With DD-PBE0 on HSE06 geometries, we obtain for C on N's site next to Zn on Al's site in wurtzite AlN [P63mc] (charge -1, spin 1/2, about C3v symmetry, nucleus: Al with 4 N at 1.85 to 1.90 Å, 3.74 Å from the atom with the most spin, mean of 6 alike) (remark: the isotropic part lacks core polarization) an a$_{iso}$(²⁷Al) of -1.20 MHz and an axial part b of the aluminum-27 hyperfine interaction (A∥ = A$_{iso}$ + 2b) of 0.32 MHz.

With rev-vdW-DF2, we obtain for a single Os adatom on clean tetragonal W$_2$N(001) (β-Mo$_2$N structure) (remark: the same calculation in r2SCAN+rVV10 missed its lab check on metal adatoms; the adatom is metastable, as it's lower once it enters or rearranges the surface; the surface is metastable, as it has a lower form) a ΔE$_{ads}$ from the free atom (negative = exothermic) of -7.028 eV.

Calculations on an O atom (bonded to 1 Ga and 3 Zn at 1.87 to 2.15 Å) (the higher in coupling of 2 such) in amorphous gallium-zinc oxide (1:2 Ga:Zn) (sample 5, generated by quenching, no defect introduced) with r²SCAN (remark: such values missed their lab check; a learned potential made the glass) yield an oxygen-17 quadrupolar coupling C_Q of 2.27 MHz and an EFG asymmetry parameter η of 0.60.

Calculations on Al(CH3)2 adsorbed on Al/Sc-terminated Al3Sc(111) precovered with 2.5 (MeCp) per nm² (2.03 nm² cell) with r2SCAN+rVV10//rev-vdW-DF2 (remark: the same calculation in rev-vdW-DF2 missed its lab check on clean surfaces; the surface itself rearranges; may include a further rebuilding of the surface; the clean surface's cell may differ in width) yield a change in adsorption energy relative to the clean surface (positive = weaker binding) of 0.45 eV.

With HSE, we obtain for an interstitial titanium atom in bixbyite Y$_2$O$_3$ (ground-state configuration along the migration path) (remark: depends on the cell's size; not checked against measurements) a relaxation volume (charge state +4, electron reservoir at the VBM) of 22.5 Å3 and a relaxation volume of the defect with charge +4, electron chemical potential at the CBM of 41.1 Å3.

Calculations on F on O's site in amorphous InGaZnO4 (cooled at 3 K/ps) (at an O site originally bonded to Ga at 1.82 Å, Zn at 1.91 Å, In at 2.07 Å) with r²SCAN (remark: a learned potential made the glass; not checked against measurements; one site in one model) yield a Fermi level, counted upwards from the conduction band minimum, at which the ion takes two electrons and parts into a neutral O vacancy and a distant ion (charge +1) of 0.72 eV.

With HSE06 on r2SCAN+rVV10 geometries, we obtain for a vacuum-separated ZrO$_2$ (100) slab containing 6 cation planes and constructed from the non-centrosymmetric orthorhombic structure (space group Pca2_1) (polarization along c, H$_2$O adsorbed on both sides, 2 per side per 26 Å² surface cell) (remark: not checked against measurements; the bare film is only metastable; sensitive to the arrangement of H) a shift in bulk-based ionization potential from the bare-slab value (averaged over both surfaces) of -1.52 eV.

With G0W0@ωB97X-D3(BJ)//ωB97X-D3(BJ), we obtain for gaseous 1-C4F8 (name: octafluoro-1-butene) an ionization energy of occupied level 7, counted from the highest, degenerate levels grouped of 17.3 eV, an ionization energy of occupied level 8, counted from the highest, degenerate levels grouped of 17.6 eV, an ionization energy of occupied level 9, counted from the highest, degenerate levels grouped of 19.4 eV, an ionization energy of occupied level 10, counted from the highest, degenerate levels grouped of 19.5 eV and an ionization energy of occupied level 11, counted from the highest, degenerate levels grouped of 19.9 eV.

Calculations on a layer of atomic F on the Si/Ti-terminated C54-TiSi2(131) surface (axes a < b < c, 9.5 F atoms/nm²) with r2SCAN+rVV10 on rescaled rev-vdW-DF2 geometries (remark: the same calculation in rev-vdW-DF2 missed its lab check on pure metals; metastable, as a structure with a displaced host atom lies lower) yield an average F adsorption energy referenced to gaseous HF less half a H$_2$ molecule, negative if exothermic of -1.47 eV.

With CCSD(T)//ωB97X-D3(BJ), we obtain for the gas-phase EI fragmentation SnF$_4$(OH$_2$) + e⁻ → [SnF$_3$(OH$_2$)]⁺ + F + 2e⁻ (remark: not checked against measurements) a thermodynamic energy threshold E$_{thr}$ at 0 K of 13.04 eV.

With HSE06-D3(BJ)//r2SCAN+rVV10, we obtain for the reaction Si-H* + Al(acac)3 → Si-Al(acac)2* + Hacac (ligand exchange on a hydrogen-ended surface) on dimerized silicon (100)-(2×1) with one Si–H bond per dimer atom (A$_{cell}$ = 1.18 nm²) (remark: its k-points omit Γ, so the gap may be too wide) a calculated thin-slab band gap including surface states before the reaction of 2.12 eV, a position of the slab's highest filled level on the vacuum scale prior to the reaction step of -5.50 eV, a slab ε$_{LUMO}$ referenced to the vacuum level (before reaction) of -3.38 eV, a calculated final-state band gap E$_g$ of the thin slab (with surface states, without any gas-phase product) of 2.12 eV, a slab HOMO energy vs. vacuum after reaction (any gas-phase product removed) of -4.21 eV and an energy of the slab's lowest unoccupied state relative to the vacuum level after reaction and removal of any gas-phase product of -2.09 eV.

With r²SCAN, we obtain for a defect pair of an interstitial hydrogen atom and an arsenic substitutional in diamond (C) (N↑ − N↓ equivalent to 1 μB at q = +1 and 0 μB at q = 0, higher-lying local minimum at q = 0) (remark: the pair isn't bound at some charges; such values missed their lab check) a PL band width W(0 K) for electron capture by the +1 state of 0.34 eV and a free-to-bound emission linewidth at 0 K (hole capture in charge state 0) of 0.29 eV.